DFT results

gamma-cuprous bromide, at 1 GPa | MS0 | theoretical electronic band gap 0.88 eV [measured: CuBr (zincblende, F-43m) at ambient pressure: band gap = 2.98 eV]